formula; case; functional; remark; thermochemical threshold energy at 0 K [eV]
gas-phase ion-pair formation e⁻ + WF5(OiPr) → WF5⁻ + OiPr⁺ (rearranged) + e⁻; -; r²SCAN-D4//ωB97X-D3(BJ); not checked against measurements; 7.78
gas-phase dissociative electron attachment e⁻ + Mo(NtBu)(NMe2)2 → Mo(NMe2)2 + NtBu⁻; -; r²SCAN-D4//ωB97X-D3(BJ); "not checked against measurements; the double hybrid and the other functionals disagree; a ground state's spin is unsure"; 4.15
Cl⁻ formation from gaseous ZrFCl3 by electron-induced ion-pair dissociation, leaving ZrFCl2⁺; -; PBE0-D3(BJ)//ωB97X-D3(BJ); not checked against measurements; 9.26
gas-phase electron–VI3 collision process yielding the VI2⁺ fragment ion, a neutral I atom and 2 free electrons; -; r²SCAN-D4//ωB97X-D3(BJ); "not checked against measurements; includes a large, rough spin-orbit shift"; 10.60
the gas-phase dissociative electron attachment e⁻ + POCl3 → POCl2 + Cl⁻; -; r²SCAN-D4//ωB97X-D3(BJ); not checked against measurements; -0.01
formation of rearranged CF3CH2⁺ from CF3CH2OH by electron impact in the gas phase (other products: OH + 2e⁻); parent molecule: 2,2,2-trifluoroethanol; B2GP-PLYP-D3(BJ)//ωB97X-D3(BJ); this method's mean absolute error is over its lab check's limit; 12.91
gas-phase ion-pair formation e⁻ + HfCl4(NMe3) → HfCl4⁻ + NMe3⁺ + e⁻; -; ωB97M-V//ωB97X-D3(BJ); not checked against measurements; 7.65
gas-phase dissociative electron attachment e⁻ + Si(OMe)3(OAc) → Si(OMe)2(OAc) + OCH3⁻; -; ωB97M-V//ωB97X-D3(BJ); not checked against measurements; 3.51
gas-phase dissociative electron attachment e⁻ + Ru(CO)(CNMe) → Ru(CO)⁻ + CNMe; CNMe: methyl isocyanide; B2GP-PLYP-D3(BJ)//ωB97X-D3(BJ); "not checked against measurements; a ground state's spin is unsure; spin-contaminated"; 1.09
gas-phase dissociative electron attachment e⁻ + HfCl3(Me-amd) → HfCl3 + Me-amd⁻; Me-amd: N,N'-dimethylacetamidinato; B2GP-PLYP-D3(BJ)//ωB97X-D3(BJ); not checked against measurements; 3.67
gas-phase ion-pair formation e⁻ + Rh(hfac)(CO)2 → Rh(CO)2⁺ + hfac⁻ + e⁻; hfac: hexafluoroacetylacetonato; ωB97M-V//ωB97X-D3(BJ); "not checked against measurements; a ground state's spin is unsure"; 8.04
gas-phase dissociative ionization e⁻ + Si(nBu)F2 → SiF2 + nBu⁺ (rearranged) + 2 e⁻; -; ωB97M-V//ωB97X-D3(BJ); not checked against measurements; 8.43